Relaxed structures from a DFT study of a C vacancy near the interface of SiO2 on the polar faces of 4H-SiC (model 3)

They can include metastable forms and reference structures, such as a clean host or a free molecule. Learned potentials proposed many of the starting structures, and made any amorphous part.

A periodic cell (C90H8O62Si119, charge +1, net moment 1 μB), relaxed in r2SCAN:
279
Lattice="11.0972 0 0 -0.4268 11.089 0 -0.2774 0.1456 26.3739" pbc="T T T"
C 4.128 4.498 0.599
C 3.293 7.488 0.593
C 0.056 0.061 0.725
C 8.065 0.818 0.655
C 5.04 1.523 0.688
C 1.97 2.189 0.735
C 10.144 3.039 0.699
C 7.138 3.766 0.669
C 1.162 5.232 0.729
C 9.294 5.982 0.787
C 6.315 6.712 0.759
C 0.353 8.171 0.763
C 8.543 8.981 0.817
C 5.567 9.661 0.75
C 2.432 10.409 0.825
Si 9.804 1.292 1.236
Si 3.724 2.754 1.22
Si 6.746 2.029 1.288
Si 0.739 3.51 1.316
Si 8.85 4.253 1.302
Si 5.85 4.979 1.294
Si 2.872 5.741 1.258
Si -0.102 6.461 1.349
Si 8.023 7.216 1.332
Si 5.022 7.938 1.309
Si 4.201 10.886 1.276
Si 2.041 8.656 1.359
Si 10.263 9.447 1.369
Si 7.266 10.242 1.399
Si 1.641 0.548 1.6
C 9.749 1.313 3.162
C 6.741 1.963 3.183
C 3.724 2.751 3.153
C 0.747 3.503 3.212
C 8.843 4.248 3.199
C 5.855 4.962 3.187
C 2.871 5.719 3.171
C -0.113 6.462 3.236
C 7.989 7.272 3.22
C 4.969 7.911 3.199
C 2.024 8.657 3.248
C 10.187 9.419 3.247
C 4.153 10.863 3.187
C 1.615 0.541 3.393
Si 8.438 2.514 3.825
Si 5.432 3.23 3.817
Si 2.454 3.995 3.821
Si 10.559 4.737 3.849
Si 7.559 5.482 3.833
Si 4.562 6.182 3.836
Si 8.947 10.692 3.783
Si 6.246 0.257 3.866
Si 3.336 1.048 3.884
Si 0.327 1.804 3.896
Si 1.596 6.935 3.865
Si 9.715 7.701 3.87
Si 6.625 8.386 3.908
Si 3.715 9.148 3.864
Si 0.772 9.888 3.938
C 6.293 0.274 5.732
C 8.428 2.509 5.716
C 5.437 3.241 5.71
C 2.454 3.988 5.724
C 10.564 4.732 5.742
C 7.568 5.47 5.723
C 4.573 6.2 5.726
C 8.833 10.636 5.687
C 3.321 1.034 5.764
C 0.312 1.779 5.77
C 1.6 6.941 5.756
C 9.707 7.687 5.755
C 6.698 8.407 5.765
C 3.724 9.159 5.752
C 0.748 9.895 5.804
Si 6.721 2.018 6.345
Si 1.6 0.545 6.404
Si 9.699 1.281 6.359
Si 3.733 2.764 6.37
Si 0.749 3.506 6.383
Si 8.858 4.238 6.352
Si 5.857 4.973 6.35
Si 2.873 5.707 6.378
Si -0.105 6.455 6.386
Si 8.004 7.183 6.376
Si 4.985 7.916 6.388
Si 2.023 8.657 6.412
Si 10.128 9.403 6.389
Si 7.144 10.132 6.368
Si 4.151 10.876 6.386
C 9.705 1.264 8.235
C 6.713 2.006 8.221
C 3.726 2.763 8.246
C 8.862 4.238 8.229
C 5.854 4.974 8.23
C 7.151 10.13 8.246
C 1.596 0.545 8.291
C 0.752 3.504 8.266
C 2.872 5.714 8.264
C -0.102 6.466 8.272
C 8.005 7.192 8.25
C 4.996 7.921 8.264
C 2.023 8.666 8.294
C 10.129 9.415 8.28
C 4.155 10.881 8.259
Si 7.147 3.743 8.835
Si 10.979 0.048 8.925
Si 8.001 0.771 8.86
Si 4.995 1.527 8.873
Si 2.031 2.274 8.921
Si 10.137 2.991 8.869
Si 4.143 4.479 8.892
Si 1.169 5.23 8.916
Si 9.291 5.968 8.885
Si 6.298 6.7 8.874
Si 3.292 7.427 8.931
Si 0.316 8.188 8.942
Si 8.435 8.905 8.921
Si 5.436 9.646 8.887
Si 2.447 10.392 8.92
C 7.994 0.761 10.728
C 10.137 2.982 10.746
C 7.152 3.745 10.695
C 6.307 6.706 10.747
C 4.985 1.527 10.752
C 2.035 2.281 10.824
C 4.136 4.482 10.781
C 1.165 5.234 10.812
C 9.308 5.974 10.766
C 3.287 7.425 10.834
C 8.446 8.897 10.83
C 5.434 9.642 10.766
C 2.445 10.399 10.809
C 10.546 11.145 10.834
C 0.324 8.204 10.86
Si 6.713 2.013 11.286
Si 8.87 4.237 11.314
Si 5.865 4.976 11.313
Si 1.596 0.552 11.443
Si 9.657 1.284 11.428
Si 0.728 3.508 11.415
Si 8.014 7.151 11.443
Si 5.013 7.911 11.397
Si 7.145 10.13 11.391
Si 4.162 10.884 11.395
Si 3.751 2.772 11.472
Si 2.861 5.694 11.483
Si -0.097 6.472 11.469
Si 2.038 8.691 11.497
Si 10.139 9.431 11.519
C 6.708 1.994 13.093
C 8.897 4.25 13.134
C 5.848 4.983 13.127
C 1.597 0.586 13.323
C 0.699 3.515 13.293
C 5.019 7.879 13.268
C 7.131 10.107 13.262
C 4.181 10.881 13.274
C 9.604 1.296 13.35
C 3.783 2.778 13.448
C 2.857 5.673 13.44
C -0.071 6.485 13.386
C 8.019 7.107 13.367
C 2.071 8.72 13.43
C 10.146 9.458 13.48
Si 6.314 0.331 13.775
Si 0.23 1.793 13.848
Si 3.352 1.022 13.921
Si 8.275 2.65 13.863
Si 5.639 3.296 13.895
Si 10.504 4.757 13.893
Si 7.528 5.261 13.887
Si 4.625 6.136 13.872
Si 6.731 8.35 13.851
Si 2.379 3.911 14.047
Si 1.643 6.994 14.043
Si 9.707 7.681 14.023
Si 3.845 9.16 13.969
Si 8.769 10.659 14.003
Si 0.799 9.991 14.075
C 7.156 3.724 15.113
O 6.436 0.554 15.39
O 3.417 0.846 15.543
O 0.079 1.865 15.459
O 10.199 4.829 15.522
O 4.853 5.938 15.482
H 9.694 7.651 15.505
O 6.692 8.255 15.476
O 4.215 9.148 15.599
O 8.447 10.677 15.635
O 2.039 3.634 15.678
O 1.774 7.197 15.678
O 1.012 10.242 15.72
H 7.163 3.718 16.198
Si 1.002 2.645 16.529
Si 5.536 8.75 16.502
Si 7.1 11.104 16.457
Si 2.397 0.167 16.602
Si 10.505 4.886 17.11
Si 4.707 6.046 17.081
Si 1.865 6.753 17.235
O 1.696 1.444 17.342
O 6.288 9.955 17.286
O 7.904 1.208 17.459
O -0.006 3.431 17.519
O 0.582 5.878 17.503
O 3.172 5.857 17.491
O 5.192 7.538 17.514
O 5.523 4.875 17.812
O 2.735 10.538 17.817
O 9.318 5.499 18.033
O 1.843 7.851 18.424
Si 7.611 1.672 18.956
O 7.054 3.186 19.015
Si 5.743 4.11 19.216
Si 9.636 6.279 19.448
O 10.525 7.653 19.434
Si 2.596 10.541 19.431
O 4.484 3.182 19.638
O 6.543 0.685 19.69
Si 0.927 8.225 19.722
O 9.01 1.607 19.772
O 1.173 9.836 19.84
O 3.848 9.627 19.93
O 8.192 6.695 20.024
O 3.081 0.947 20.071
O 6.005 5.219 20.363
O 10.428 5.181 20.36
O 5.886 7.875 20.51
Si 3.867 2.187 20.769
Si 6.786 6.566 20.794
Si 4.795 8.945 21.047
O 1.381 7.636 21.178
Si 6.298 0.605 21.302
Si 9.071 1.69 21.377
O 5.048 1.55 21.683
O 2.946 3.058 21.768
O 9.435 3.183 21.83
Si 10.369 4.495 21.818
O 5.607 10.165 21.764
O 10.15 0.657 21.989
O 7.629 1.231 21.988
O 2.817 5.713 22.108
O 3.839 8.149 22.074
Si 2.492 7.291 22.303
O 0.71 4.151 22.441
O 7.123 6.422 22.381
Si 2.31 4.264 22.622
O 9.652 5.551 22.791
O 8.757 9.642 23.257
Si 8.27 6.012 23.431
Si 9.526 11.061 23.425
O 2.049 7.619 23.873
O -0.102 11.017 24.099
O 2.704 4.205 24.215
O 8.703 7.286 24.319
Si 8.087 8.744 24.42
O 9.063 0.834 24.462
O 7.757 4.945 24.509
O 5.277 4.113 24.607
O 6.482 8.617 24.551
O 7.175 2.444 24.652
O 5.985 11.11 24.689
O 4.11 6.412 24.767
O 4.002 9.13 24.761
Si 3.924 4.827 25.1
Si 3.198 7.738 25.058
Si 7.624 1.005 25.169
Si 6.763 3.885 25.184
Si 5.439 9.681 25.232
Si 0.847 0.398 25.54
O 1.381 1.972 25.69
O 8.553 9.459 25.796
O 1.766 10.551 25.778
H 4.762 1.645 25.963
H 9.902 3.221 25.975
H 0.832 5.371 26.003
H 6.046 6.856 26.037
H 0.082 8.32 26.038
H 9.037 6.151 26.072

A periodic cell (C90H8O62Si119, charge +3, net moment 1 μB), relaxed in r2SCAN:
279
Lattice="11.0972 0 0 -0.4268 11.089 0 -0.2774 0.1456 26.3739" pbc="T T T"
C 4.124 4.498 0.584
C 3.271 7.483 0.576
C 0.04 0.053 0.725
C 8.032 0.793 0.673
C 5.028 1.528 0.673
C 1.958 2.184 0.727
C 10.128 3.014 0.705
C 7.136 3.769 0.658
C 1.153 5.222 0.722
C 6.308 6.707 0.74
C 5.503 9.644 0.682
C 9.297 5.968 0.777
C 0.332 8.171 0.765
C 8.511 8.971 0.831
C 2.412 10.409 0.819
Si 9.785 1.265 1.233
Si 3.713 2.759 1.202
Si 2.866 5.736 1.238
Si 4.177 10.894 1.247
Si 6.73 2.042 1.27
Si 0.727 3.5 1.306
Si 8.847 4.242 1.292
Si 5.843 4.976 1.274
Si -0.104 6.454 1.341
Si 8.021 7.191 1.31
Si 5.001 7.926 1.265
Si 2.029 8.655 1.345
Si 7.157 10.198 1.294
Si 10.242 9.449 1.365
Si 1.626 0.547 1.591
C 3.724 2.759 3.143
C 9.723 1.278 3.171
C 6.739 2.014 3.168
C 0.745 3.498 3.207
C 8.857 4.238 3.195
C 5.861 4.976 3.175
C 2.883 5.73 3.159
C -0.098 6.46 3.231
C 8.022 7.23 3.203
C 5.005 7.945 3.173
C 2.036 8.662 3.24
C 4.172 10.875 3.169
C 10.175 9.417 3.253
C 1.617 0.54 3.388
Si 6.234 0.357 3.84
Si 8.441 2.519 3.827
Si 5.424 3.258 3.808
Si 2.458 4 3.812
Si 10.569 4.736 3.846
Si 7.571 5.456 3.828
Si 4.574 6.192 3.823
Si 3.339 1.06 3.874
Si 0.333 1.803 3.896
Si 1.61 6.939 3.858
Si 9.736 7.686 3.871
Si 6.681 8.296 3.874
Si 3.73 9.164 3.852
Si 0.787 9.888 3.936
Si 9.032 10.697 3.902
C 6.313 0.283 5.704
C 8.441 2.514 5.718
C 5.446 3.252 5.703
C 2.466 3.996 5.717
C 10.576 4.737 5.74
C 7.58 5.475 5.718
C 4.588 6.213 5.714
C 6.723 8.431 5.718
C 3.738 9.169 5.74
C 8.868 10.645 5.74
C 3.333 1.042 5.755
C 0.324 1.786 5.771
C 1.614 6.947 5.75
C 9.725 7.691 5.755
C 0.762 9.899 5.803
Si 6.732 2.031 6.339
Si 5.867 4.981 6.345
Si 1.614 0.551 6.402
Si 9.718 1.303 6.381
Si 3.743 2.772 6.364
Si 0.763 3.516 6.38
Si 8.872 4.247 6.351
Si 2.887 5.715 6.37
Si -0.087 6.457 6.385
Si 8.025 7.189 6.365
Si 4.997 7.93 6.369
Si 2.039 8.661 6.407
Si 10.157 9.397 6.412
Si 7.159 10.147 6.363
Si 4.163 10.884 6.374
C 9.719 1.275 8.247
C 6.723 2.012 8.215
C 3.737 2.77 8.242
C 8.874 4.246 8.228
C 5.865 4.982 8.226
C 8.015 7.202 8.24
C 5.014 7.93 8.248
C 7.161 10.136 8.238
C 4.17 10.889 8.249
C 1.609 0.552 8.289
C 0.765 3.511 8.266
C 2.886 5.721 8.258
C -0.087 6.473 8.271
C 2.038 8.672 8.29
C 10.146 9.418 8.293
Si 7.159 3.749 8.83
Si 10.995 0.055 8.931
Si 8.011 0.779 8.859
Si 5.006 1.533 8.868
Si 2.045 2.281 8.919
Si 10.151 3.002 8.873
Si 4.155 4.485 8.888
Si 1.185 5.236 8.914
Si 9.305 5.976 8.881
Si 6.311 6.706 8.867
Si 3.308 7.433 8.922
Si 0.334 8.191 8.947
Si 8.447 8.912 8.92
Si 5.447 9.653 8.881
Si 2.461 10.399 8.915
C 8.001 0.767 10.727
C 4.993 1.535 10.748
C 10.147 2.991 10.749
C 7.16 3.753 10.691
C 6.318 6.715 10.741
C -0.114 0.065 10.836
C 2.045 2.29 10.823
C 4.144 4.49 10.777
C 1.175 5.243 10.81
C 9.317 5.985 10.764
C 3.298 7.433 10.827
C 8.455 8.905 10.829
C 5.442 9.648 10.761
C 2.455 10.408 10.805
C 0.336 8.211 10.863
Si 6.718 2.024 11.288
Si 8.873 4.25 11.315
Si 5.87 4.988 11.313
Si 1.604 0.564 11.448
Si 9.662 1.295 11.435
Si 0.736 3.521 11.421
Si 8.019 7.161 11.446
Si 5.019 7.92 11.399
Si 7.149 10.139 11.396
Si 4.169 10.895 11.398
Si 3.759 2.783 11.477
Si 2.87 5.705 11.486
Si -0.088 6.482 11.476
Si 2.048 8.702 11.5
Si 10.146 9.44 11.527
C 6.718 1.998 13.094
C 8.909 4.253 13.132
C 5.861 4.988 13.125
C 1.607 0.594 13.323
C 0.708 3.522 13.293
C 5.029 7.88 13.266
C 7.141 10.108 13.264
C 4.193 10.886 13.273
C 9.613 1.299 13.352
C 3.796 2.784 13.448
C 2.867 5.678 13.437
C -0.059 6.491 13.391
C 8.033 7.109 13.369
C 2.084 8.729 13.424
C 10.157 9.464 13.48
Si 6.32 0.338 13.791
Si 3.358 1.029 13.934
Si 0.236 1.805 13.861
Si 8.273 2.667 13.882
Si 5.645 3.307 13.907
Si 10.508 4.767 13.91
Si 7.531 5.27 13.904
Si 4.631 6.143 13.886
Si 6.734 8.355 13.866
Si 9.715 7.691 14.039
Si 3.853 9.168 13.979
Si 8.772 10.665 14.02
Si 2.385 3.922 14.062
Si 1.655 7.009 14.054
Si 0.808 10.002 14.087
C 7.159 3.739 15.121
O 6.456 0.568 15.396
O 3.426 0.845 15.547
O 0.083 1.879 15.466
O 10.175 4.817 15.523
O 4.862 5.934 15.485
H 9.698 7.66 15.518
O 6.696 8.25 15.483
O 4.229 9.158 15.597
O 8.453 10.679 15.642
O 2.047 3.638 15.678
O 1.8 7.226 15.674
O 1.018 10.252 15.719
H 7.162 3.733 16.207
Si 1.009 2.654 16.544
Si 5.541 8.75 16.516
Si 7.109 11.111 16.479
Si 2.406 0.17 16.616
Si 10.493 4.891 17.117
Si 4.701 6.042 17.093
Si 1.864 6.764 17.236
O 1.706 1.45 17.344
O 6.293 9.958 17.289
O 0.563 5.905 17.45
O 7.919 1.212 17.474
O 0.003 3.445 17.524
O 3.16 5.85 17.475
O 5.182 7.538 17.515
O 5.516 4.872 17.815
O 2.737 10.528 17.819
O 9.307 5.496 18.035
O 1.839 7.849 18.426
Si 7.61 1.679 18.974
O 7.041 3.187 19.011
Si 5.729 4.106 19.226
O 10.512 7.647 19.421
Si 2.589 10.531 19.439
Si 9.621 6.275 19.456
O 4.47 3.177 19.634
O 6.55 0.679 19.699
Si 0.909 8.223 19.718
O 9.005 1.637 19.794
O 1.161 9.832 19.835
O 3.84 9.616 19.931
O 8.178 6.686 20.033
O 3.074 0.939 20.067
O 5.989 5.215 20.372
O 10.418 5.171 20.356
O 5.875 7.87 20.527
Si 3.856 2.179 20.766
Si 6.773 6.559 20.805
Si 4.781 8.939 21.056
O 1.358 7.623 21.168
Si 6.288 0.601 21.309
Si 9.052 1.714 21.399
O 5.039 1.549 21.682
O 2.929 3.044 21.764
Si 10.36 4.505 21.824
O 5.587 10.162 21.777
O 9.401 3.208 21.868
O 10.135 0.681 22.007
O 7.615 1.229 22.007
O 2.806 5.702 22.1
O 3.814 8.143 22.077
Si 2.47 7.277 22.286
O 7.117 6.412 22.394
O 0.696 4.143 22.45
Si 2.297 4.253 22.612
O 9.672 5.597 22.784
O 8.728 9.646 23.268
Si 8.279 6.014 23.428
Si 9.505 11.062 23.425
O 2.009 7.593 23.861
O -0.124 10.997 24.101
O 2.705 4.194 24.208
O 8.67 7.284 24.35
Si 8.05 8.741 24.415
O 9.053 0.824 24.489
O 7.805 4.914 24.499
O 6.441 8.608 24.517
O 5.293 4.146 24.593
O 7.147 2.431 24.672
O 3.944 9.133 24.715
O 5.958 11.108 24.667
O 4.097 6.42 24.761
Si 3.162 7.73 25.025
Si 3.922 4.831 25.075
Si 7.601 0.99 25.158
Si 6.772 3.893 25.165
Si 5.386 9.674 25.157
Si 0.832 0.394 25.527
O 1.364 1.968 25.687
O 8.483 9.469 25.809
O 1.75 10.548 25.775
H 4.755 1.659 25.947
H 9.885 3.186 25.979
H 0.825 5.36 25.996
H 6.047 6.848 26.017
H 0.059 8.325 26.04
H 9.05 6.129 26.061

A periodic cell (C90H8O62Si119, charge +4), relaxed in r2SCAN:
279
Lattice="11.0972 0 0 -0.4268 11.089 0 -0.2774 0.1456 26.3739" pbc="T T T"
C 4.127 4.499 0.581
C 3.274 7.486 0.573
C 0.039 0.05 0.722
C 8.033 0.793 0.666
C 5.03 1.529 0.668
C 1.963 2.175 0.716
C 10.131 3.01 0.701
C 7.138 3.768 0.654
C 1.158 5.218 0.718
C 6.31 6.707 0.736
C 5.505 9.645 0.678
C 9.299 5.966 0.773
C 0.335 8.17 0.759
C 8.512 8.967 0.823
C 2.416 10.416 0.81
Si 9.78 1.264 1.23
Si 3.718 2.763 1.198
Si 2.869 5.737 1.236
Si 4.185 10.895 1.246
Si 6.732 2.043 1.265
Si 0.724 3.501 1.306
Si 8.847 4.242 1.288
Si 5.846 4.976 1.27
Si -0.103 6.452 1.336
Si 8.022 7.189 1.304
Si 5.004 7.927 1.262
Si 2.028 8.651 1.343
Si 7.161 10.196 1.274
Si 10.239 9.445 1.361
Si 1.616 0.543 1.595
C 3.724 2.758 3.139
C 9.723 1.276 3.168
C 6.741 2.013 3.166
C 0.747 3.495 3.204
C 8.859 4.237 3.192
C 5.863 4.976 3.172
C 2.885 5.73 3.157
C -0.096 6.458 3.227
C 8.023 7.23 3.2
C 5.007 7.946 3.171
C 2.037 8.665 3.236
C 4.175 10.875 3.167
C 10.174 9.416 3.251
C 1.617 0.539 3.388
Si 6.237 0.355 3.839
Si 8.441 2.519 3.823
Si 5.427 3.257 3.803
Si 2.46 4.001 3.81
Si 10.568 4.736 3.842
Si 7.573 5.457 3.824
Si 4.577 6.193 3.819
Si 3.733 9.164 3.848
Si 3.341 1.06 3.87
Si 0.33 1.801 3.895
Si 1.611 6.938 3.854
Si 9.736 7.685 3.867
Si 6.684 8.3 3.87
Si 0.785 9.887 3.935
Si 9.023 10.693 3.898
C 6.314 0.282 5.704
C 8.441 2.513 5.716
C 5.446 3.251 5.701
C 2.466 3.996 5.716
C 10.577 4.737 5.737
C 7.581 5.475 5.716
C 4.59 6.213 5.712
C 1.615 6.947 5.747
C 6.724 8.43 5.717
C 3.739 9.169 5.738
C 8.869 10.644 5.74
C 3.334 1.041 5.754
C 0.324 1.785 5.77
C 9.726 7.69 5.753
C 0.762 9.898 5.803
Si 6.733 2.03 6.335
Si 8.872 4.245 6.347
Si 5.869 4.98 6.34
Si 1.615 0.55 6.399
Si 9.718 1.301 6.377
Si 3.744 2.771 6.36
Si 0.764 3.515 6.377
Si 2.889 5.715 6.366
Si -0.086 6.457 6.381
Si 8.025 7.188 6.362
Si 4.999 7.929 6.365
Si 2.041 8.661 6.403
Si 10.157 9.397 6.409
Si 7.159 10.146 6.36
Si 4.164 10.884 6.37
C 9.718 1.275 8.247
C 6.723 2.012 8.214
C 3.736 2.77 8.241
C 8.874 4.246 8.227
C 5.865 4.982 8.224
C 8.015 7.202 8.24
C 5.014 7.93 8.247
C 7.16 10.136 8.238
C 4.169 10.888 8.248
C 1.608 0.552 8.289
C 0.765 3.511 8.265
C 2.886 5.721 8.256
C -0.087 6.472 8.27
C 2.038 8.672 8.289
C 10.146 9.417 8.292
Si 7.16 3.748 8.828
Si 10.996 0.053 8.93
Si 8.011 0.777 8.858
Si 5.007 1.531 8.866
Si 2.046 2.279 8.919
Si 10.152 3.001 8.872
Si 4.157 4.483 8.886
Si 1.187 5.235 8.914
Si 9.306 5.975 8.88
Si 6.312 6.706 8.866
Si 3.309 7.432 8.921
Si 0.336 8.19 8.947
Si 8.448 8.911 8.92
Si 5.448 9.651 8.88
Si 2.462 10.398 8.914
C 7.999 0.767 10.727
C 4.991 1.536 10.748
C 7.158 3.754 10.689
C 6.317 6.716 10.741
C 10.981 0.065 10.837
C 2.043 2.291 10.823
C 10.146 2.991 10.75
C 4.143 4.491 10.777
C 1.174 5.244 10.81
C 9.317 5.986 10.764
C 3.296 7.434 10.827
C 8.454 8.905 10.83
C 5.44 9.649 10.761
C 2.454 10.409 10.805
C 0.334 8.212 10.863
Si 6.715 2.028 11.29
Si 8.869 4.254 11.317
Si 5.867 4.992 11.315
Si 9.657 1.297 11.439
Si 0.732 3.524 11.425
Si 5.015 7.922 11.402
Si 7.145 10.141 11.399
Si 4.165 10.897 11.401
Si 1.6 0.567 11.452
Si 3.756 2.786 11.481
Si 2.866 5.708 11.491
Si -0.091 6.485 11.482
Si 8.015 7.164 11.45
Si 2.045 8.705 11.504
Si 10.143 9.442 11.532
C 6.718 1.998 13.095
C 8.909 4.25 13.132
C 5.862 4.988 13.126
C 1.606 0.594 13.326
C 0.707 3.522 13.294
C 5.028 7.878 13.267
C 7.14 10.105 13.266
C 4.194 10.886 13.274
C 9.612 1.297 13.354
C 3.797 2.784 13.449
C 2.866 5.676 13.437
C -0.058 6.49 13.396
C 8.034 7.106 13.372
C 2.084 8.73 13.423
C 10.157 9.464 13.482
Si 6.318 0.338 13.799
Si 3.355 1.03 13.942
Si 0.232 1.807 13.871
Si 8.267 2.672 13.892
Si 5.643 3.309 13.915
Si 10.503 4.769 13.921
Si 7.528 5.272 13.914
Si 4.628 6.143 13.896
Si 6.73 8.356 13.875
Si 9.713 7.693 14.05
Si 3.851 9.171 13.987
Si 8.768 10.666 14.029
Si 2.381 3.924 14.071
Si 1.656 7.013 14.064
Si 0.806 10.005 14.096
C 7.154 3.744 15.127
O 6.459 0.571 15.399
O 0.079 1.883 15.472
O 10.158 4.811 15.526
O 4.862 5.928 15.489
H 9.697 7.662 15.528
O 6.692 8.245 15.488
O 3.426 0.843 15.551
O 4.232 9.162 15.598
O 8.45 10.676 15.647
O 2.044 3.637 15.681
O 1.814 7.237 15.676
O 1.017 10.255 15.723
H 7.156 3.738 16.213
Si 5.538 8.749 16.526
Si 7.109 11.113 16.49
Si 2.407 0.17 16.627
Si 1.006 2.656 16.555
Si 10.485 4.894 17.123
Si 4.696 6.036 17.102
Si 1.864 6.766 17.241
O 1.705 1.452 17.347
O 6.292 9.957 17.292
O 0.554 5.917 17.423
O 7.92 1.217 17.475
O 0.002 3.452 17.529
O 3.154 5.842 17.472
O 5.173 7.536 17.517
O 5.516 4.868 17.818
O 2.738 10.526 17.824
O 9.301 5.5 18.039
O 1.84 7.845 18.432
Si 7.612 1.682 18.979
O 7.043 3.189 19.012
Si 5.73 4.104 19.232
O 10.51 7.647 19.419
Si 2.59 10.53 19.447
Si 9.617 6.279 19.463
O 4.471 3.174 19.635
O 6.553 0.679 19.7
Si 0.906 8.224 19.722
O 9.01 1.639 19.793
O 1.16 9.832 19.836
O 3.841 9.614 19.933
O 8.176 6.689 20.039
O 3.075 0.938 20.07
O 5.988 5.214 20.376
O 10.419 5.171 20.355
O 5.871 7.868 20.53
Si 3.859 2.178 20.77
Si 6.77 6.558 20.81
Si 4.779 8.939 21.061
O 1.353 7.622 21.172
Si 6.292 0.599 21.311
Si 9.056 1.716 21.398
O 5.044 1.548 21.684
O 2.933 3.043 21.769
Si 10.361 4.505 21.823
O 5.588 10.161 21.782
O 9.401 3.209 21.87
O 10.143 0.684 22.004
O 7.622 1.223 22.008
O 2.807 5.702 22.103
O 3.81 8.146 22.083
Si 2.467 7.277 22.285
O 7.114 6.413 22.4
O 0.696 4.142 22.451
Si 2.297 4.253 22.61
O 9.674 5.6 22.783
O 8.728 9.644 23.261
Si 8.282 6.015 23.426
Si 9.506 11.059 23.416
O 2.007 7.59 23.863
O -0.122 10.988 24.099
O 2.703 4.196 24.209
O 8.672 7.284 24.353
Si 8.051 8.739 24.407
O 9.061 0.819 24.49
O 7.809 4.918 24.503
O 6.442 8.609 24.516
O 5.294 4.142 24.592
O 7.155 2.433 24.667
O 3.94 9.137 24.716
O 5.958 11.111 24.663
O 4.104 6.421 24.762
Si 3.165 7.729 25.017
Si 7.604 0.991 25.146
Si 3.924 4.831 25.067
Si 5.386 9.676 25.146
Si 6.775 3.894 25.158
Si 0.821 0.39 25.523
O 1.376 1.963 25.691
O 8.487 9.468 25.804
O 1.762 10.573 25.779
H 4.758 1.659 25.942
H 9.886 3.185 25.976
H 0.83 5.355 25.992
H 6.049 6.848 26.013
H 0.059 8.322 26.034
H 9.051 6.128 26.057
